compound; space group; method; result
Sr₂Bi₃; Immm, orthorhombic; r2SCAN+rVV10; "average Bader charge of Sr 1.38 e; average Bader charge of Bi -0.92 e"
Nb2FeB2; Cmmm; DFT (r2SCAN); "average Bader charge of Nb 1.18 e; average Bader charge of Fe -0.38 e; average Bader charge of B -1.00 e"
Ag2MoCl6; P-1; r2SCAN+U+rVV10; "average Bader charge of Ag 0.65 e; average Bader charge of Mo 1.98 e; average Bader charge of Cl -0.55 e"
CaPt₄P₆; C2/c, monoclinic; DFT (r2SCAN); "average Bader charge of Ca 1.47 e; average Bader charge of Pt -0.40 e; average Bader charge of P 0.02 e"
ordered MgIn₀.₂₅Ga₀.₇₅; P4/mmm, tetragonal; DFT (r2SCAN); "average Bader charge of Mg 1.53 e; average Bader charge of In -1.53 e; average Bader charge of Ga -1.53 e"
Hf₂Pd₉Te; P4/mmm, tetragonal; DFT (r2SCAN); "average Bader charge of Hf 1.85 e; average Bader charge of Pd -0.43 e; average Bader charge of Te 0.12 e"
Ca₂Cu₄ZnGa₃; P-4m2, tetragonal; DFT (r2SCAN); "average Bader charge of Ca 1.42 e; average Bader charge of Cu -0.52 e; average Bader charge of Zn -0.06 e; average Bader charge of Ga -0.23 e"
CaNi₄SbP₂; P4/mmm, tetragonal; DFT (r2SCAN); "average Bader charge of Ca 1.38 e; average Bader charge of Ni -0.04 e; average Bader charge of Sb 0.11 e; average Bader charge of P -0.66 e"
Rb₂NpO₂F₄; C2/m, monoclinic; r2SCAN+U; "average Bader charge of Rb 0.92 e; average Bader charge of Np 2.99 e; average Bader charge of O -0.92 e; average Bader charge of F -0.75 e"
BaSr₂Mg₂; P4/mbm, tetragonal; DFT (r2SCAN); "average Bader charge of Ba 0.88 e; average Bader charge of Sr 1.03 e; average Bader charge of Mg -1.47 e"
Ti₆Ni₅Ga; P-1, triclinic; DFT (r2SCAN); "average Bader charge of Ti 1.26 e; average Bader charge of Ni -1.31 e; average Bader charge of Ga -0.97 e"
Sr₂ZnMoN₄; Pmmn, orthorhombic; DFT (r2SCAN); "average Bader charge of Sr 1.51 e; average Bader charge of Zn 1.07 e; average Bader charge of Mo 2.11 e; average Bader charge of N -1.55 e"
La₂Cu₃Al; P6₃/mmc, hexagonal; DFT (r2SCAN); "average Bader charge of La 1.13 e; average Bader charge of Cu -0.88 e; average Bader charge of Al 0.39 e"
YMgGa₄; Immm, orthorhombic; DFT (r2SCAN); "average Bader charge of Y 1.52 e; average Bader charge of Mg 1.53 e; average Bader charge of Ga -0.76 e"
CaLa₃Al₈; P3m1, trigonal; DFT (r2SCAN); "average Bader charge of Ca 1.27 e; average Bader charge of La 1.08 e; average Bader charge of Al -0.57 e"
Gd₂Ti₂O₅S₂; I4/mmm, tetragonal; DFT (r2SCAN); "average Bader charge of Gd 2.03 e; average Bader charge of Ti 2.33 e; average Bader charge of O -1.23 e; average Bader charge of S -1.27 e"
Y₃Mg₂Ag₃; Immm, orthorhombic; DFT (r2SCAN); "average Bader charge of Y 1.51 e; average Bader charge of Mg 0.50 e; average Bader charge of Ag -1.84 e"
AgB₂S₄O₁₆; P-1, triclinic; DFT (r2SCAN); "average Bader charge of Ag 1.25 e; average Bader charge of B 2.46 e; average Bader charge of S 4.07 e; average Bader charge of O -1.40 e"
Zr3Ru2Ga4; C2/m; DFT (r2SCAN); "average Bader charge of Zr 1.51 e; average Bader charge of Ru -1.12 e; average Bader charge of Ga -0.57 e"
Sr₂SnSb₄; P-4m2, tetragonal; r2SCAN+rVV10; "average Bader charge of Sr 1.38 e; average Bader charge of Sn 0.26 e; average Bader charge of Sb -0.76 e"
LaSc4Se6; Cmcm; DFT (r2SCAN); "average Bader charge of La 1.80 e; average Bader charge of Sc 1.65 e; average Bader charge of Se -1.40 e"
La5Ag2C2; Pbam; DFT (r2SCAN); "average Bader charge of La 1.20 e; average Bader charge of Ag -1.64 e; average Bader charge of C -1.36 e"
ZnPdPt₂O₆; Cmmm, orthorhombic; DFT (r2SCAN); "average Bader charge of Zn 1.37 e; average Bader charge of Pd 0.96 e; average Bader charge of Pt 1.61 e; average Bader charge of O -0.92 e"
C₄H₈Br₂CuN₂O₄; C2/c, monoclinic; r2SCAN+rVV10; "average Bader charge of N -0.71 e; average Bader charge of H 0.42 e; average Bader charge of Cu 1.08 e; average Bader charge of C 0.48 e; average Bader charge of O -0.94 e; average Bader charge of Br -0.58 e"